Simulation summary

We ran r²SCAN on an O atom (bonded to 1 In, 1 Ga and 1 Zn; 2.47 Å from the defect) at an O vacancy holding two H (charge 0; as two H on metals; the missing O was bonded to 2 In, 1 Ga and 1 Zn; nearest metals Zn at 2.0 Å, Ga at 2.4 Å, In at 2.5 Å, In at 2.5 Å and Ga at 3.3 Å) in a-InGaZnO4 at a low density of 4.75 g/cm³ (remark: not checked against measurements; a learned potential made the glass; with the core hole its sign may differ) and found that its O 1s binding energy shift in the initial-state approximation, relative to the O mean in the pristine film is -0.46 eV and its ΔEB(O 1s, initial state) with respect to the same site in the defect-free cell is 0.12 eV.
When an O atom (bonded to 3 In and 1 Ga; 3.95 Å from the defect) at an O vacancy (charge +2; the missing O was bonded to 2 In and 2 Ga; nearest metals Ga at 2.2 Å, In at 2.6 Å, In at 2.7 Å, Ga at 2.7 Å and Ga at 3.4 Å) in a-InGaO (In:Ga = 2:1) is calculated with r²SCAN (remark: not checked against measurements; a learned potential made the glass; without the cell's charged background, about 0.2 eV higher per unit of positive charge; with the core hole its sign may differ), the O 1s binding energy shift in the initial-state approximation, relative to the O mean in the pristine film is -0.10 eV and the ΔEB(O 1s, initial state) with respect to the same site in the defect-free cell is 0.14 eV.
When an O atom (bonded to 2 In and 2 Zn; to 2 In and 1 Zn without the defect; 2.11 Å from the defect) at an O vacancy holding one H (charge -1; as H on metal; the missing O was bonded to 2 In and 1 Zn; nearest metals In at 1.9 Å, Zn at 2.1 Å, In at 2.2 Å, In at 3.2 Å and Zn at 3.6 Å) in a-InZnO (In:Zn = 1:1) is calculated with r²SCAN (remark: not checked against measurements; a learned potential made the glass; the structure isn't a minimum in HSE06; it may ionize in a larger cell; metals trap two of the electrons, and in HSE06 such forms are almost never as stable as charge +1; without the cell's charged background, about 0.2 eV higher per unit of positive charge; with the core hole its sign may differ), the O 1s binding energy shift in the initial-state approximation, relative to the O mean in the pristine film is -0.01 eV and the ΔEB(O 1s, initial state) with respect to the same site in the defect-free cell is -0.16 eV.
We ran r²SCAN on an O atom (bonded to 2 In and 1 Ga; 2.81 Å from the defect) at interstitial H (charge -1; as H on metal; nearest metals Ga at 1.6 Å, In at 1.8 Å, Ga at 3.3 Å, In at 3.3 Å and In at 3.5 Å) in amorphous In-Ga oxide (In:Ga = 1:1) (remark: not checked against measurements; a learned potential made the glass; usually not the lowest form at this charge; includes a lasting rearrangement of the glass; without the cell's charged background, about 0.2 eV higher per unit of positive charge; with the core hole its sign may differ) and found that its O 1s binding energy shift in the initial-state approximation, relative to the O mean in the pristine film is -1.19 eV and its ΔEB(O 1s, initial state) with respect to the same site in the defect-free cell is -0.38 eV.